Relaxed structures from a DFT study of these cases:
- an As vacancy with added 2 H near the interface of Al2O3 on As-terminated In0.5Ga0.5As(001)
- an As vacancy near the interface of Al2O3 on As-terminated In0.5Ga0.5As(001)

They can include metastable forms and reference structures, such as a clean host or a free molecule. Learned potentials proposed many of the starting structures, and made any amorphous part.

A periodic cell (Al58As55Ga24H6In24O81, charge +3), relaxed in r2SCAN:
248
Lattice="11.849 0 0 0 11.7451 0 -0.5169 -0.4714 31.2563" pbc="T T T"
As 7.982 2.135 0.212
As 4.165 4.753 0.235
As 0.856 0.714 0.271
As 8.11 7.825 0.275
H 5.281 5.778 0.365
As 10.716 4.968 0.47
As 0.756 6.629 0.6
As 9.623 9.774 0.632
As 3.437 9.367 0.672
In -0.021 2.817 1.562
In 5.782 8.798 1.582
Ga 2.637 11.502 1.63
In 5.753 2.969 1.711
Ga 8.556 0.074 1.765
Ga 9.016 6.028 1.889
In 11.698 8.715 1.947
Ga 2.68 5.779 1.965
As 4.11 1.349 3.015
As 10.109 1.466 3.117
As 7.417 4.474 3.112
As 4.23 7.254 3.221
As 7.277 10.241 3.209
As 1.448 4.161 3.306
As 1.422 10.203 3.362
As 10.144 7.364 3.544
In 5.679 -0.017 4.642
Ga 8.716 2.899 4.586
In 11.611 -0.034 4.687
Ga 2.872 2.776 4.687
In 5.76 5.772 4.709
Ga 2.841 8.695 4.703
In 11.748 5.704 4.768
Ga 8.666 8.831 4.788
As 7.35 1.426 6.079
As 1.447 1.368 6.154
As 4.195 4.261 6.163
As 10.051 4.298 6.16
As 1.48 7.238 6.172
As 7.315 7.293 6.176
As 4.163 10.213 6.152
As 10.067 10.262 6.207
Ga 2.795 -0.099 7.615
Ga 8.705 -0.008 7.598
In 5.795 2.837 7.634
In 11.696 2.857 7.609
Ga 2.824 5.756 7.594
Ga 8.708 5.821 7.594
In 11.7 8.732 7.594
In 5.748 8.766 7.651
As 4.179 1.361 9.084
As 10.082 1.411 9.086
As 1.44 4.34 9.078
As 7.356 4.358 9.084
As 4.16 7.23 9.064
As 10.081 7.28 9.064
As 1.442 10.191 9.091
As 7.382 10.248 9.075
In -0.145 -0.053 10.526
Ga 2.805 2.845 10.494
Ga 8.734 2.905 10.515
In 11.664 5.806 10.522
Ga 2.803 8.681 10.506
Ga 8.742 8.777 10.523
In 5.813 -0.055 10.563
In 5.734 5.791 10.558
As 4.257 10.098 11.934
As 1.437 1.442 11.991
As 7.381 1.482 12.032
As 4.147 4.277 12.021
As 10.095 4.319 12.015
As 1.39 7.276 12.006
As 7.36 7.284 11.978
As 10.119 10.242 12.018
Ga 2.895 -0.119 13.223
Ga 8.821 0.062 13.432
Ga 2.685 5.707 13.389
Ga 8.694 5.798 13.396
In -0.158 2.899 13.521
In 5.821 8.703 13.53
In -0.16 8.773 13.508
In 5.776 2.896 13.559
As 4.099 1.29 14.827
As 4.094 7.096 14.82
As 1.545 10.347 14.785
As 10.017 7.239 14.886
As 7.492 10.333 14.862
As 7.371 4.444 15.034
As 10.209 1.401 15.09
As 1.406 4.334 15.078
Ga 2.803 8.72 16.076
In 5.815 0.007 16.285
Ga 9.02 9 16.291
Ga 2.463 2.399 16.357
Ga 8.783 2.957 16.388
In 11.566 5.844 16.441
In 0.382 0.251 16.511
In 5.518 5.661 16.502
As 4.813 9.533 17.416
As 6.689 7.935 17.46
As 0.833 8.046 17.464
As 4.464 3.434 17.645
H 8.571 0.336 17.722
As 7.483 1.385 17.816
As 10.946 9.762 17.864
As 9.999 4.526 18.208
H 1.284 7.817 18.896
H 4.415 9.638 18.888
Al 2.994 4.042 19.311
O 0.079 1.94 19.831
Al -0.186 3.778 19.818
O 1.386 4.685 19.775
O 6.836 5.884 19.788
O 9.595 11.367 19.816
Al 8.595 5.659 19.896
Al 6.872 7.831 19.881
O 2.845 2.43 20.183
O 6.869 9.611 20.225
O 4.566 0.307 20.298
Al 7.55 1.662 20.262
Al 10.505 0.941 20.355
O 8.735 7.437 20.361
Al 4.546 1.996 20.506
O 3.772 5.199 20.536
O 9.25 2.162 20.648
Al 8.316 10.586 20.614
O 6.177 2.721 20.697
Al 1.514 1.44 20.754
Al 5.444 5.725 20.847
Al 5.679 10.857 20.806
H 2.435 10.998 20.946
O 7.18 0.128 21.101
Al 2.099 5.869 21.053
O 5.425 7.496 21.101
O 1.563 11.407 21.065
O 2.578 7.576 21.423
O 8.744 4.859 21.513
O 11.172 3.843 21.59
O 0.33 6.444 21.587
Al 9.762 8.127 21.649
O 11.407 8.931 21.799
O 11.239 0.494 21.966
Al 9.358 3.264 22.049
Al 4.126 8.282 22.043
O 8.997 9.713 21.992
O 4.658 10.037 22.073
O 6.231 5.059 22.34
Al 1 7.958 22.348
Al 0.375 10.534 22.328
O 1.415 2.179 22.394
O 4.327 2.697 22.351
Al 6.131 3.243 22.455
O 1.938 4.793 22.551
Al 0.14 5.055 22.618
O 7.8 2.487 22.694
Al 2.736 3.274 22.846
Al 7.904 5.717 22.842
O 9.096 7.092 23.01
O 1.727 9.544 23.02
Al -0.199 1.828 23.09
Al 9.531 10.319 23.537
O 10.237 2.789 23.633
O 5.86 0.722 23.746
O 3.986 7.713 23.73
Al 4.71 10.954 23.668
O 11.197 10.638 23.897
Al 7.498 1.332 24.001
O 8.424 -0.185 24.083
O 1.085 7.392 24.052
O 3.512 0.519 24.238
O 5.982 3.197 24.278
O 8.356 4.693 24.274
O 11.409 5.127 24.311
O 6.924 6.682 24.442
O 6.019 9.955 24.436
Al 4.647 1.899 24.517
O 0.458 1.291 24.63
Al 2.41 8.651 24.569
O 2.974 3.19 24.661
Al 8.632 7.429 24.742
O 8.811 9.179 24.7
Al 9.972 4.16 24.882
Al 5.17 7.068 24.855
O 3.672 9.943 24.885
Al 6.601 4.729 25.038
Al 7.559 10.337 25.098
Al -0.081 -0.246 25.321
O 4.884 5.372 25.266
Al 0.637 6.246 25.328
Al 1.59 2.275 25.565
Al 3.004 -0.347 25.788
O 7.845 1.63 25.774
Al 3.421 4.577 25.884
O 2.232 5.798 25.946
O 1.325 10.689 25.915
O 9.521 6.802 26.034
Al 5.205 9.744 26.074
O 4.889 2.014 26.303
O 5.192 7.996 26.346
O 2.142 8.372 26.315
O 10.46 0.231 26.42
O 0.783 3.454 26.449
O 2.478 1.173 26.543
O 9.802 3.42 26.454
Al 9.432 1.677 26.658
Al 6.525 2.389 26.737
O 6.802 4.154 26.687
O 6.981 10.099 26.697
O 0.157 6.792 26.928
O 4.403 11.062 26.933
O 11.055 9.288 27.23
Al 1.056 9.506 27.349
Al 10.401 7.589 27.364
O 3.38 3.812 27.503
Al 1.989 6.922 27.533
Al 3.489 2.012 27.737
Al 10.64 10.891 27.937
Al 5.102 7.565 28.1
Al 1.02 3.603 28.163
O 3.733 6.468 28.227
Al 9.633 3.696 28.346
Al 6.706 4.873 28.314
O 8.539 8.375 28.281
Al 7.706 9.915 28.311
O 9.333 1.92 28.408
O 6.872 1.976 28.372
O 0.469 11.117 28.37
O 6.535 6.605 28.459
O 9.019 11.118 28.568
O 1.71 8.433 28.671
Al 4.751 11.158 28.723
O 1.858 2.121 28.796
O 11.268 4.051 28.809
O 8.399 4.894 28.784
O 1.573 5.285 28.759
O 4.641 9.119 28.801
O 10.305 6.714 28.94
O 4.493 1.283 28.999
Al 3.548 4.87 29.032
O 5.387 4.063 29.147
O 6.56 11.079 29.078
Al 7.949 0.761 29.208
Al 8.429 6.82 29.187
O 2.959 11.021 29.226
Al 1.524 0.412 29.436
Al -0.199 5.67 29.538
Al 2.988 9.257 29.619
Al 5.716 2.357 29.725
H 9.569 9.489 30.464

A periodic cell (Al58As55Ga24H6In24O81, charge +5), relaxed in HSE06:
248
Lattice="11.849 0 0 0 11.7451 0 -0.5169 -0.4714 31.2563" pbc="T T T"
As 8.002 2.134 0.239
As 4.18 4.755 0.246
As 0.828 0.694 0.263
As 8.102 7.822 0.286
H 5.289 5.786 0.389
As 10.684 4.936 0.465
As 0.711 6.589 0.599
As 9.604 9.758 0.641
As 3.408 9.338 0.681
In 11.811 2.8 1.546
In 5.767 8.797 1.558
Ga 2.622 11.493 1.61
In 5.738 2.955 1.697
Ga 8.542 0.062 1.759
Ga 2.661 5.776 1.944
Ga 8.997 6.009 1.884
In 11.687 8.699 1.915
As 4.094 1.343 2.993
As 10.096 1.455 3.104
As 7.39 4.458 3.099
As 4.214 7.254 3.196
As 7.249 10.234 3.19
As 1.423 4.156 3.28
As 1.396 10.191 3.335
As 10.133 7.36 3.522
In 5.653 -0.025 4.607
Ga 2.851 2.774 4.649
Ga 8.697 2.89 4.556
In 11.585 -0.054 4.651
In 11.725 5.696 4.728
In 5.732 5.766 4.67
Ga 2.817 8.689 4.667
Ga 8.641 8.823 4.749
As 7.317 1.419 6.048
As 1.413 1.365 6.106
As 4.171 4.267 6.134
As 10.031 4.298 6.13
As 1.447 7.234 6.138
As 7.283 7.288 6.138
As 4.137 10.215 6.122
As 10.036 10.254 6.179
In 11.676 2.852 7.547
Ga 2.8 5.765 7.548
Ga 8.681 5.823 7.541
In 11.664 8.721 7.54
Ga 2.758 -0.089 7.556
Ga 8.665 -0.016 7.553
In 5.773 2.844 7.582
In 5.722 8.764 7.594
As 4.143 1.379 9.031
As 10.057 1.41 9.03
As 1.406 4.344 9.03
As 7.328 4.364 9.045
As 4.134 7.248 9.031
As 10.044 7.282 9.031
As 1.397 10.201 9.032
As 7.335 10.243 9.049
Ga 2.791 2.878 10.428
Ga 8.716 2.903 10.441
Ga 2.764 8.718 10.433
In 5.741 -0.056 10.491
In 11.644 -0.075 10.452
In 5.716 5.81 10.494
In 11.619 5.788 10.45
Ga 8.696 8.768 10.478
As 1.385 1.451 11.902
As 7.332 1.479 11.941
As 1.34 7.297 11.911
As 4.179 10.142 11.92
As 4.136 4.302 11.984
As 10.075 4.298 11.978
As 7.312 7.291 11.962
As 10.079 10.237 11.99
Ga 2.801 -0.053 13.169
Ga 8.718 0.041 13.338
Ga 2.686 5.8 13.272
Ga 8.665 5.774 13.327
In -0.168 2.855 13.442
In -0.197 8.737 13.435
In 5.802 2.92 13.47
In 5.763 8.749 13.465
As 4.131 1.283 14.785
As 4.034 7.179 14.782
As 9.977 7.203 14.832
As 7.417 10.349 14.842
As 1.492 10.357 14.782
As 1.316 4.443 14.944
As 10.053 1.482 15.012
As 7.349 4.461 15.007
Ga 3.092 3.126 15.903
Ga 2.736 8.744 16.111
In 11.36 11.299 16.138
Ga 8.779 8.825 16.236
In 5.842 0.068 16.334
In 5.565 5.828 16.397
Ga 8.684 2.999 16.477
In 11.48 5.839 16.454
As 4.775 9.594 17.406
As 0.741 8 17.473
As 6.632 7.99 17.508
As 4.636 3.675 17.638
H 8.553 0.382 17.802
As 7.453 1.419 17.926
As 10.681 9.513 17.892
As 10.013 4.508 18.239
H 1.134 7.788 18.919
H 4.413 9.69 18.88
Al 3.066 4.034 19.344
O 0.127 1.943 19.816
O 1.448 4.655 19.786
O 6.871 5.91 19.797
O 9.652 11.371 19.828
Al -0.141 3.78 19.852
Al 8.624 5.678 19.937
Al 6.907 7.839 19.937
O 2.926 2.383 20.142
O 6.919 9.617 20.247
O 4.58 0.242 20.398
Al 10.542 0.957 20.377
Al 7.562 1.7 20.425
O 8.768 7.453 20.382
O 3.824 5.171 20.564
Al 8.367 10.601 20.633
Al 4.531 1.895 20.734
O 9.294 2.182 20.661
O 6.114 2.707 20.739
Al 1.544 1.446 20.772
Al 5.484 5.731 20.866
Al 5.732 10.825 20.89
H 2.468 11.01 20.969
O 7.218 0.117 21.143
Al 2.144 5.851 21.087
O 5.459 7.497 21.12
O 1.594 11.413 21.077
O 2.625 7.557 21.435
O 8.766 4.868 21.539
O 11.206 3.866 21.6
O 0.384 6.432 21.584
Al 9.78 8.137 21.693
O 11.436 8.916 21.809
O 11.287 0.512 21.968
O 9.04 9.732 22.012
Al 9.403 3.283 22.073
Al 4.159 8.265 22.086
O 4.711 10.001 22.13
O 6.258 5.057 22.349
O 1.444 2.194 22.396
O 4.316 2.675 22.43
Al 1.039 7.948 22.358
Al 0.402 10.522 22.351
Al 6.14 3.26 22.494
O 7.807 2.458 22.638
O 1.969 4.791 22.58
Al 0.174 5.069 22.647
Al 2.736 3.279 22.932
Al 7.925 5.714 22.887
O 9.102 7.099 23.03
O 1.754 9.53 23.023
Al -0.165 1.822 23.118
O 10.267 2.791 23.635
Al 9.546 10.338 23.567
O 5.876 0.723 23.741
Al 4.732 10.936 23.717
O 4.017 7.689 23.758
O 11.218 10.661 23.901
Al 7.505 1.347 24.021
O 8.435 -0.172 24.103
O 1.114 7.375 24.054
O 3.543 0.501 24.274
O 6.035 3.178 24.295
O 8.384 4.662 24.284
O 11.437 5.126 24.33
O 6.951 6.655 24.462
O 6.043 9.967 24.482
Al 4.673 1.877 24.558
Al 2.432 8.638 24.591
O 0.494 1.293 24.65
O 2.991 3.181 24.713
O 8.823 9.19 24.71
Al 8.648 7.443 24.766
Al 10.005 4.158 24.913
Al 5.191 7.045 24.891
O 3.693 9.922 24.911
Al 6.634 4.715 25.078
Al 7.582 10.353 25.135
Al -0.055 -0.246 25.346
O 4.911 5.346 25.286
Al 0.665 6.253 25.355
Al 1.614 2.261 25.62
Al 3.03 -0.367 25.823
O 7.867 1.633 25.789
Al 3.444 4.571 25.932
O 1.347 10.677 25.923
O 2.256 5.792 25.965
O 9.55 6.808 26.035
Al 5.238 9.729 26.116
O 4.921 2.011 26.325
O 2.141 8.354 26.32
O 10.484 0.232 26.436
O 5.224 7.98 26.37
O 0.807 3.444 26.484
O 9.83 3.411 26.475
O 2.51 1.154 26.576
Al 9.453 1.676 26.688
O 6.827 4.142 26.716
O 7.01 10.09 26.727
Al 6.551 2.379 26.771
O 0.174 6.786 26.951
O 4.43 11.047 26.956
O 11.07 9.285 27.239
Al 10.411 7.588 27.381
Al 1.066 9.491 27.36
O 3.4 3.797 27.537
Al 2.011 6.913 27.555
Al 3.503 1.999 27.781
Al 10.664 10.885 27.953
Al 5.124 7.552 28.129
Al 1.047 3.596 28.195
O 3.756 6.454 28.24
Al 6.729 4.863 28.346
O 8.562 8.365 28.295
Al 7.735 9.907 28.34
O 9.356 1.917 28.433
O 6.9 1.958 28.397
Al 9.658 3.689 28.391
O 0.495 11.1 28.374
O 6.554 6.593 28.482
O 9.044 11.113 28.584
O 1.736 8.426 28.675
Al 4.777 11.147 28.747
O 1.881 2.109 28.821
O 11.297 4.05 28.832
O 8.42 4.891 28.801
O 1.597 5.285 28.772
O 4.66 9.108 28.818
O 10.319 6.708 28.948
O 4.522 1.269 29.022
Al 3.572 4.863 29.056
O 6.586 11.064 29.105
Al 7.972 0.747 29.235
O 5.413 4.048 29.171
Al 8.448 6.813 29.205
O 2.986 11.015 29.25
Al 1.541 0.395 29.453
Al -0.17 5.681 29.522
Al 3.005 9.251 29.631
Al 5.742 2.344 29.742
H 9.528 9.489 30.47

A periodic cell (Al58As55Ga24H6In24O81, charge +4, net moment 1 μB), relaxed in HSE06:
248
Lattice="11.849 0 0 0 11.7451 0 -0.5169 -0.4714 31.2563" pbc="T T T"
As 7.996 2.136 0.231
As 4.176 4.751 0.237
As 0.831 0.698 0.259
As 8.1 7.818 0.284
H 5.286 5.781 0.386
As 10.677 4.926 0.461
As 0.703 6.58 0.594
As 9.6 9.755 0.642
As 3.404 9.337 0.676
In 11.806 2.795 1.554
In 5.759 8.791 1.567
Ga 2.616 11.489 1.614
In 5.732 2.951 1.701
Ga 8.538 0.058 1.763
Ga 2.655 5.767 1.941
Ga 8.993 6.001 1.884
In 11.681 8.69 1.92
As 4.089 1.337 2.998
As 10.091 1.448 3.11
As 7.385 4.454 3.103
As 4.207 7.245 3.199
As 7.245 10.229 3.194
As 1.419 4.151 3.284
As 1.39 10.185 3.338
As 10.127 7.35 3.525
In 5.648 -0.031 4.619
Ga 8.691 2.883 4.569
In 11.58 -0.061 4.666
Ga 2.844 2.767 4.662
In 11.722 5.69 4.741
In 5.726 5.759 4.682
Ga 2.811 8.682 4.678
Ga 8.637 8.815 4.76
As 1.407 1.359 6.118
As 7.312 1.413 6.058
As 4.165 4.258 6.143
As 10.027 4.291 6.139
As 1.442 7.227 6.149
As 7.277 7.282 6.148
As 4.131 10.207 6.129
As 10.031 10.245 6.19
Ga 2.753 -0.099 7.575
Ga 8.659 -0.023 7.572
In 5.764 2.833 7.601
In 11.668 2.845 7.57
Ga 2.792 5.754 7.567
Ga 8.677 5.815 7.559
In 11.66 8.713 7.563
In 5.717 8.759 7.612
As 4.136 1.367 9.047
As 10.052 1.399 9.046
As 1.398 4.336 9.049
As 4.128 7.239 9.041
As 10.041 7.271 9.046
As 1.394 10.192 9.049
As 7.323 4.354 9.054
As 7.325 10.24 9.063
In 5.734 -0.062 10.524
In 11.643 -0.081 10.482
Ga 2.774 2.856 10.455
Ga 8.708 2.893 10.464
In 5.71 5.8 10.509
In 11.619 5.787 10.485
Ga 2.759 8.703 10.46
Ga 8.697 8.769 10.495
As 1.381 1.434 11.937
As 1.327 7.307 11.944
As 4.171 10.13 11.939
As 7.336 1.464 11.966
As 4.126 4.292 11.987
As 10.075 4.283 11.991
As 7.308 7.286 11.962
As 10.073 10.231 12.006
Ga 2.759 -0.112 13.224
Ga 2.675 5.788 13.283
Ga 8.665 5.773 13.331
Ga 8.746 0.047 13.387
In -0.212 2.807 13.486
In 5.793 2.91 13.478
In 5.766 8.738 13.482
In -0.199 8.772 13.493
As 4.125 1.265 14.779
As 4.029 7.167 14.785
As 9.978 7.199 14.834
As 1.306 4.42 14.94
As 7.428 10.327 14.852
As 1.421 10.388 14.857
As 7.338 4.464 14.999
As 10.105 1.384 15.074
Ga 3.059 3.082 15.917
Ga 2.716 8.749 16.084
In 5.822 0.029 16.324
Ga 8.852 8.862 16.257
Ga 8.717 2.969 16.387
In 5.562 5.828 16.409
In 11.487 5.837 16.453
In -0.133 -0.114 16.643
As 4.755 9.57 17.409
As 0.747 7.985 17.478
As 6.633 7.992 17.497
As 4.626 3.664 17.634
H 8.546 0.372 17.758
As 7.453 1.418 17.862
As 10.681 9.48 17.928
As 10.004 4.496 18.226
H 1.168 7.725 18.909
H 4.394 9.687 18.884
Al 3.062 4.042 19.333
O 0.126 1.967 19.832
Al -0.147 3.794 19.84
O 1.447 4.665 19.785
O 6.863 5.896 19.791
O 9.632 11.387 19.807
Al 8.619 5.668 19.917
Al 6.899 7.832 19.918
O 2.933 2.398 20.145
O 6.911 9.611 20.24
Al 10.543 0.962 20.345
Al 7.564 1.679 20.327
O 4.572 0.25 20.393
O 8.75 7.44 20.382
O 3.822 5.173 20.565
Al 8.361 10.598 20.61
Al 1.552 1.451 20.749
Al 4.544 1.906 20.715
O 9.278 2.175 20.651
O 6.14 2.696 20.735
Al 5.483 5.727 20.863
Al 5.727 10.827 20.867
H 2.463 11.012 20.95
O 7.213 0.121 21.112
Al 2.141 5.856 21.079
O 5.458 7.492 21.12
O 1.593 11.418 21.07
O 2.623 7.561 21.436
O 8.767 4.861 21.526
O 11.203 3.866 21.598
O 0.382 6.437 21.586
Al 9.779 8.139 21.666
O 11.434 8.921 21.809
O 11.276 0.51 21.954
O 9.038 9.734 21.994
Al 9.396 3.273 22.059
Al 4.16 8.268 22.076
O 4.712 10.006 22.121
O 6.264 5.055 22.347
Al 0.4 10.531 22.334
O 1.453 2.19 22.385
O 4.33 2.677 22.422
Al 1.036 7.953 22.353
Al 6.163 3.253 22.488
O 1.968 4.792 22.575
Al 0.172 5.067 22.639
O 7.824 2.476 22.678
Al 2.744 3.279 22.909
Al 7.934 5.714 22.866
O 9.109 7.1 23.018
O 1.752 9.538 23.019
Al -0.162 1.826 23.092
Al 9.551 10.335 23.547
O 10.274 2.794 23.629
O 5.885 0.728 23.745
Al 4.736 10.944 23.703
O 4.015 7.701 23.755
O 11.219 10.663 23.894
Al 7.518 1.342 24.019
O 8.443 -0.176 24.1
O 1.114 7.385 24.053
O 3.549 0.511 24.264
O 6.024 3.193 24.294
O 8.389 4.684 24.283
O 11.438 5.132 24.326
Al 4.679 1.89 24.544
O 6.949 6.667 24.458
O 6.044 9.968 24.472
O 0.496 1.3 24.633
Al 2.433 8.648 24.579
O 2.992 3.19 24.698
O 8.827 9.188 24.694
Al 8.652 7.439 24.75
Al 10.007 4.156 24.896
Al 5.193 7.059 24.884
O 3.694 9.934 24.903
Al 6.633 4.73 25.062
Al 7.586 10.347 25.121
Al -0.054 -0.236 25.33
O 4.908 5.361 25.281
Al 0.664 6.258 25.346
Al 1.615 2.269 25.6
Al 3.031 -0.356 25.81
O 7.871 1.636 25.787
Al 3.443 4.579 25.916
O 1.347 10.69 25.917
O 2.255 5.801 25.961
O 9.55 6.825 26.034
Al 5.238 9.74 26.104
O 4.92 2.018 26.318
O 2.146 8.368 26.313
O 10.492 0.243 26.431
O 5.221 7.993 26.365
O 0.811 3.449 26.473
O 9.832 3.419 26.466
O 2.509 1.165 26.563
Al 9.457 1.684 26.68
O 6.827 4.156 26.704
O 7.013 10.096 26.716
Al 6.553 2.392 26.756
O 0.178 6.796 26.944
O 4.429 11.056 26.949
O 11.073 9.295 27.237
Al 10.416 7.599 27.374
Al 1.07 9.503 27.352
O 3.401 3.808 27.525
Al 2.015 6.926 27.544
Al 3.508 2.009 27.764
Al 10.668 10.897 27.946
Al 5.125 7.563 28.122
Al 1.052 3.604 28.183
O 3.757 6.466 28.236
Al 6.731 4.874 28.333
O 8.562 8.378 28.298
Al 7.737 9.919 28.329
O 9.358 1.928 28.425
O 6.901 1.975 28.386
Al 9.661 3.7 28.379
O 0.5 11.111 28.37
O 6.556 6.603 28.474
O 9.047 11.126 28.574
O 1.739 8.438 28.667
Al 4.778 11.157 28.738
O 1.884 2.118 28.812
O 11.3 4.06 28.82
O 8.422 4.901 28.789
O 1.6 5.293 28.764
O 4.663 9.118 28.816
O 10.322 6.717 28.941
O 4.523 1.281 29.011
Al 3.575 4.872 29.046
O 6.588 11.077 29.092
Al 7.973 0.761 29.224
O 5.414 4.061 29.162
Al 8.45 6.823 29.199
O 2.99 11.025 29.247
Al 1.545 0.406 29.448
Al -0.164 5.69 29.511
Al 3.007 9.26 29.627
Al 5.743 2.356 29.733
H 9.525 9.489 30.472

A periodic cell (Al58As55Ga24H6In24O81, charge +3), relaxed in HSE06:
248
Lattice="11.849 0 0 0 11.7451 0 -0.5169 -0.4714 31.2563" pbc="T T T"
As 7.961 2.147 0.204
As 4.155 4.757 0.231
As 0.838 0.698 0.268
As 8.09 7.805 0.294
H 5.262 5.786 0.405
As 10.625 4.888 0.479
As 0.646 6.545 0.608
As 3.405 9.326 0.654
As 9.585 9.745 0.651
In 11.786 2.777 1.576
In 5.751 8.775 1.568
Ga 2.612 11.466 1.62
In 5.715 2.937 1.681
Ga 8.517 0.047 1.757
Ga 2.63 5.751 1.939
Ga 8.971 5.974 1.909
In 11.657 8.663 1.933
As 4.088 1.314 3.004
As 10.07 1.42 3.124
As 7.359 4.423 3.12
As 4.19 7.225 3.205
As 7.237 10.207 3.207
As 1.411 4.13 3.3
As 1.38 10.154 3.341
As 10.112 7.324 3.546
In 5.637 -0.061 4.636
Ga 8.672 2.851 4.588
Ga 2.838 2.735 4.672
In 5.704 5.73 4.694
Ga 2.798 8.654 4.694
In 11.565 11.643 4.675
In 11.709 5.662 4.763
Ga 8.624 8.782 4.783
As 1.407 1.31 6.126
As 7.307 1.369 6.084
As 4.166 4.213 6.165
As 10.024 4.247 6.158
As 1.442 7.189 6.173
As 7.274 7.234 6.167
As 4.126 10.169 6.152
As 10.032 10.198 6.213
Ga 8.654 -0.081 7.597
In 5.762 2.785 7.635
In 11.668 2.79 7.582
Ga 2.797 5.711 7.59
Ga 8.676 5.765 7.589
In 5.71 8.705 7.631
In 11.659 8.665 7.601
Ga 2.747 11.603 7.607
As 4.142 1.31 9.088
As 10.062 1.334 9.06
As 1.411 4.272 9.057
As 7.331 4.297 9.09
As 4.145 7.177 9.072
As 10.049 7.208 9.085
As 1.403 10.133 9.091
As 7.329 10.167 9.085
In 11.63 -0.153 10.52
Ga 2.788 2.818 10.495
Ga 8.722 2.817 10.486
In 11.641 5.708 10.508
Ga 2.788 8.645 10.503
Ga 8.684 8.688 10.542
In 5.731 -0.154 10.557
In 5.725 5.742 10.563
As 1.389 1.369 11.947
As 7.34 1.383 11.972
As 4.141 4.241 12.05
As 10.101 4.195 12.011
As 1.384 7.198 11.961
As 7.311 7.213 12.036
As 4.201 10.039 12.009
As 10.052 10.158 12.041
Ga 2.797 -0.135 13.241
Ga 8.66 -0.07 13.437
Ga 8.698 5.674 13.367
Ga 2.754 5.769 13.405
In -0.185 8.644 13.441
In -0.156 2.757 13.521
In 5.789 2.797 13.505
In 5.779 8.649 13.622
As 4.222 1.105 14.84
As 10.055 7.078 14.831
As 1.485 10.22 14.784
As 1.377 4.321 15.009
As 7.403 4.281 15
As 4.087 7.082 14.99
As 7.464 10.208 14.986
As 10.069 1.349 15.068
Ga 3.113 2.905 15.921
In 11.372 11.143 16.177
Ga 2.843 8.796 16.259
Ga 8.839 8.564 16.365
Ga 8.676 2.824 16.533
In 11.528 5.738 16.494
In 5.892 5.817 16.478
In 5.699 11.386 16.55
As 0.792 7.895 17.479
As 6.718 8.033 17.46
As 4.59 3.621 17.706
As 10.729 9.371 17.938
H 8.404 0.272 18.007
As 7.337 1.35 17.991
As 4.041 9.971 18.037
H 2.928 11.035 18.091
As 10.014 4.433 18.245
H 1.17 7.652 18.926
Al 3.064 4.091 19.424
Al 4.771 1.96 19.667
O 0.211 1.948 19.848
O 1.444 4.69 19.815
O 6.869 5.909 19.836
Al 6.934 7.862 19.841
O 9.717 11.36 19.833
Al -0.116 3.765 19.863
Al 8.628 5.71 19.886
O 4.7 0.309 20.025
O 3.044 2.425 20.141
O 6.954 9.636 20.176
Al 10.599 0.957 20.363
O 8.801 7.459 20.369
Al 7.56 1.762 20.598
O 9.352 2.186 20.641
O 3.819 5.263 20.583
Al 8.37 10.636 20.596
O 6.033 2.75 20.7
Al 5.701 10.849 20.688
Al 1.688 1.48 20.773
Al 5.489 5.796 20.902
H 2.421 10.957 20.874
O 1.61 -0.299 21.07
O 7.201 0.116 21.119
Al 2.133 5.926 21.091
O 5.474 7.557 21.113
O 2.6 7.631 21.425
O 8.806 4.898 21.502
O 11.238 3.868 21.623
O 0.358 6.488 21.58
Al 9.779 8.185 21.666
O 11.43 8.973 21.792
O 11.29 0.532 21.986
Al 9.427 3.314 22.025
Al 4.158 8.354 22.017
O 9.03 9.77 21.99
O 4.665 10.12 22.017
Al 1.019 8.008 22.344
Al 0.382 10.582 22.339
O 1.477 2.24 22.381
Al 6.052 3.282 22.446
O 6.276 5.088 22.374
O 7.776 2.459 22.473
O 1.956 4.865 22.574
Al 0.174 5.123 22.639
O 4.348 2.877 22.814
Al 7.961 5.745 22.833
Al 2.713 3.359 22.987
O 9.098 7.152 23.017
O 1.725 9.585 23.026
Al -0.154 1.891 23.067
Al 9.514 10.415 23.532
O 10.233 2.816 23.617
Al 4.722 11.012 23.631
O 5.879 0.753 23.723
O 4.018 7.761 23.708
O 11.189 10.686 23.902
Al 7.469 1.477 24.007
O 1.109 7.417 24.04
O 8.412 -0.077 24.058
O 3.527 0.567 24.232
O 8.427 4.732 24.248
O 6.291 3.133 24.312
O 11.445 5.156 24.331
Al 4.677 1.945 24.431
O 6.007 9.999 24.408
O 6.942 6.695 24.47
O 0.45 1.361 24.629
Al 2.426 8.696 24.553
Al 8.622 7.517 24.737
O 8.776 9.269 24.674
O 2.765 3.315 24.775
Al 5.172 7.069 24.838
Al 10.011 4.181 24.886
O 3.668 9.992 24.861
Al 6.67 4.771 25.02
Al 7.531 10.446 25.061
O 4.893 5.345 25.2
Al -0.082 -0.186 25.312
Al 0.661 6.304 25.342
Al 1.517 2.338 25.649
Al 3.008 -0.283 25.762
O 7.865 1.643 25.804
Al 3.416 4.612 25.903
O 1.325 10.752 25.907
O 2.246 5.858 25.985
O 9.528 6.912 26.022
Al 5.193 9.777 26.035
O 4.867 2.14 26.229
O 5.176 8.021 26.321
O 2.126 8.426 26.293
O 10.485 0.297 26.435
O 9.785 3.47 26.464
O 2.464 1.216 26.557
O 0.672 3.457 26.562
Al 9.435 1.725 26.68
Al 6.52 2.462 26.683
O 6.815 4.229 26.683
O 6.968 10.148 26.661
O 0.163 6.842 26.941
O 4.401 11.102 26.906
O 11.061 9.346 27.234
Al 1.059 9.566 27.333
Al 10.409 7.654 27.358
O 3.362 3.866 27.529
Al 2.004 6.988 27.527
Al 3.474 2.071 27.726
Al 10.651 10.948 27.935
Al 5.105 7.613 28.084
Al 1.001 3.64 28.24
O 3.734 6.521 28.24
O 6.865 2.042 28.33
Al 6.71 4.926 28.311
O 8.516 8.442 28.301
Al 7.7 9.982 28.27
O 9.332 1.979 28.429
Al 9.631 3.753 28.366
O 0.481 11.159 28.374
O 6.532 6.657 28.454
O 9.018 11.177 28.542
O 1.728 8.495 28.651
Al 4.754 11.208 28.685
O 1.864 2.161 28.834
O 8.399 4.96 28.782
O 1.571 5.338 28.786
O 4.651 9.168 28.784
O 11.252 4.122 28.87
O 10.299 6.786 28.935
O 4.499 1.334 28.955
Al 3.545 4.922 29.039
O 6.559 11.141 29.042
Al 7.935 0.817 29.172
O 5.392 4.121 29.152
Al 8.416 6.879 29.178
O 2.984 11.068 29.247
Al 1.537 0.444 29.446
Al -0.181 5.762 29.5
Al 3.007 9.302 29.61
Al 5.717 2.405 29.683
H 9.507 9.481 30.48
